Computed values

LaCoMnO6 in P312, #149 / r2SCAN (remark: the magnetic order is undecided) / net moment 0.11 μB/atom
ScNi4B in P-6m2, #187 / r2SCAN / net moment 0.00 μB/atom
MnFe6PtN2 in P4/mmm, #123 / PBE / net moment 1.84 μB/atom
BeAl2O4 in Fd-3m, #227 / r2SCAN / net moment 0.00 μB/atom
LaMnAsO in R-3m / r2SCAN+rVV10 / net moment 0.00 μB/atom
Mn4Ni5Be in P4/mmm / r2SCAN / net moment 0.00 μB/atom
Y2Mn2GaSi in P4mm / PBE / net moment 0.00 μB/atom
PrMnSiH in P4/nmm, #129 / r2SCAN (remark: 4f moments left out) / net moment 0.00 μB/atom
FeF3 in P6/mmm / r2SCAN+U / net moment 0.00 μB/atom